Simulation summary

One CO molecule in non-crystalline SiO₂ of normal mass density from a bond-switching simulation (diffusion bottleneck of a single cell, in an Si7O7 ring, centered 2.18 Å from the closest atom of the guest-free glass, closest contact d(C–O) = 2.46 Å) was studied in r2SCAN on r2SCAN+rVV10 geometries (remark: not checked against measurements; the glass is a bond-switching model), where its barrier to permeation (highest point of the easiest path through the glass, relative to the free gas) equals 1.20 eV and its barrier to diffusion (highest point of the easiest path through the glass, relative to the lowest site) equals 1.31 eV.